DFT results

We ran HSE on Hf$_{2}$Ir$_{2}$BiSb (P-4m2) and found that its mixing energy relative to HfIrSb and HfIrBi in the F-43m structure is 2.271 meV per atom.